Simulation summary

- m-HfO$_2$, $\mathrm{Sn_{Hf}}$–$\mathrm{N_{i}}$ center, charge +2, spin 1/2, about C1 symmetry, nucleus: Hf with 7 O at 2.02 to 2.24 Å and 1 N at 2.60 Å, 2.6 Å from the atom with the most spin: PBEsol on HSE06 geometries Voronoi spin population of the atom 0.004 electrons